| Formula | System | Theory | Remark | Result |
|---|---|---|---|---|
| amorphous HfO2 with 6.7×10¹⁴ OH/cm² | reaction O-H* + MoO2Cl2 → O-MoO2Cl* + HCl at a full inhibitor layer of bis(dimethylamino)dimethylsilane (bound by SiMe2(NMe2)2 + H* → SiC4H12N* + C2H7N; 1.7 per nm²), less one molecule per cell,, in-plane cell area 1.19 nm², pressure of the gas 10 Pa | transition-state theory on HSE06-D3(BJ)//r²SCAN+rVV10 | not checked against measurements; one patch of a glass that a learned potential made; with estimated vibrations | Arrhenius activation energy of desorption of the gaseous product (400 °C) 0.49 eV; log10 of the rate constant of desorption of the gaseous product in s⁻¹ (400 °C) 12.0 |
| TiN (100), bare | reaction [C7H6O]* + Ru(tmm)(CO)3 → [C7H6O]Ru(tmm)(CO)2* + CO (Ru(tmm)(CO)3 = tricarbonyl(trimethylenemethane)ruthenium) at a full inhibitor layer of benzaldehyde (bound by benzaldehyde → benzaldehyde*; 2.2 per nm²), less one molecule per cell,, in-plane cell area 1.78 nm², pressure of the gas 10 Pa | transition-state theory on r²SCAN+rVV10 | not checked against measurements; the separated products may be too high; with estimated vibrations | Arrhenius activation energy of desorption of the gaseous product (250 °C) 0.37 eV; log10 of the prefactor of desorption of the gaseous product in s⁻¹ (250 °C) 15.8; log10 of the rate constant of desorption of the gaseous product in s⁻¹ (250 °C) 12.2 |
| amorphous SiO2 with 4.1 OH per nm², carrying the product of O-H* + WCl5 → O-WCl4* + HCl | reaction WCl4* + H2 → WHCl3* + HCl, 1.45 nm² cell, gas at 10 Pa | transition-state theory on rev-vdW-DF2//r²SCAN+rVV10 | not checked against measurements; one patch of a glass that a learned potential made; the precursor's own reaction is doubtful; the slab has a lower form | Arrhenius activation energy of desorption of the gaseous product (250 °C) 0.43 eV; log10 of the rate constant of desorption of the gaseous product in s⁻¹ (250 °C) 11.2 |
| wurtzite CoO(0001) with 5.7 bridging OH per nm² (a model of cobalt's native oxide), carrying the product of MoOF4 → MoOF3* + F* | reaction MoOF3* + H2 → MoHOF2* + HF, 1.40 nm² cell, gas at 10 Pa | transition-state theory on r²SCAN+rVV10 | not checked against measurements; the precursor's own reaction is doubtful | Arrhenius activation energy of desorption of the gaseous product (250 °C) 0.63 eV; log10 of the prefactor of desorption of the gaseous product in s⁻¹ (250 °C) 16.0; log10 of the rate constant of desorption of the gaseous product in s⁻¹ (250 °C) 9.9 |
| pristine Cu(111) | reaction [C4H3S]* + Ru(tmm)(CO)3 → [C4H3S]Ru(tmm)(CO)2* + CO (Ru(tmm)(CO)3 = tricarbonyl(trimethylenemethane)ruthenium) at a full inhibitor layer of thiophene (bound by thiophene → C4H3S* + ½ H2; 4.7 per nm²), less one molecule per cell,, in-plane cell area 1.48 nm², pressure of the gas 10 Pa | transition-state theory on r²SCAN+rVV10 | not checked against measurements; the separated products may be too high; with estimated vibrations | Arrhenius activation energy of desorption of the gaseous product (250 °C) 0.31 eV; log10 of the prefactor of desorption of the gaseous product in s⁻¹ (250 °C) 14.5; log10 of the rate constant of desorption of the gaseous product in s⁻¹ (250 °C) 11.5 |
| β-Si3N4(0001) with 6.0 OH and 6.0 NH per nm², carrying the product of O-H* + Mo(C6H6)2 → O-Mo(C6H6)(C6H6·H)* | reaction Mo(C6H6)(C6H6·H)* + H2 → Mo(C6H6·H)(H2)* + C6H6 (with the co-reactant's H-H bond parted), 1.50 nm² cell, gas at 10 Pa | transition-state theory on rev-vdW-DF2//r²SCAN+rVV10 | not checked against measurements; the slab has a lower form | Arrhenius activation energy of desorption of the gaseous product (250 °C) 0.20 eV; log10 of the rate constant of desorption of the gaseous product in s⁻¹ (250 °C) 12.8 |